Within HSE06 hybrid DFT, Zr4AlSn (I422) is found to have a calculated bandgap of 0.0 eV.
Within optB88-vdW, FeCo2Pt6Ni3 (C2/m) is found to have a calculated bandgap of 0.0 eV.
CdSe (P42/mnm) was studied in PBE0, where its calculated bandgap equals 2.3 eV. Experiment gives CdSe (phase not stated) a band gap of 1.7 eV (n-type electrode).
Within HISS, InSbS (P21/m) is found to have a calculated bandgap of 1.6 eV.
Cr5Al (P4/mmm) was studied in r²SCAN+SOC (remark: doubtful), where its calculated bandgap equals 0.0 eV.
Within PBEsol+DMFT, CrTiCN (R3m) (P = 7.5 GPa) is found to have a calculated bandgap of 0.0 eV.
Within DD-RSH-CAM, LaAgCdSb2 (P3m1) (at 3 GPa) is found to have a calculated bandgap of 0.3 eV.
InAl3Sb4 (I-42m) was studied in PBE0, where its calculated bandgap equals 2.2 eV.
Within HSE06 hybrid DFT, Pt4SiP (R-3m) is found to have a calculated bandgap of 0.0 eV.
Within HSE12, Sc2PN (P4/mmm) (at 1.5 GPa) is found to have a calculated bandgap of 0.0 eV.
Ga4InAs5 (I-4m2) was studied in r²SCAN+D3(BJ), where its calculated bandgap equals 0.6 eV. In the lab, Ga0.8In0.2As (alloy, F-43m) shows a band gap of 1.13 eV (film, 300 K, direct, epitaxial single crystal on (100) GaAs, n = 1e17 to 1e18 cm-3, electroreflectance).
Within SCAN+rVV10, Cs2VF4 (I4/mmm) is found to have a calculated bandgap of 2.3 eV.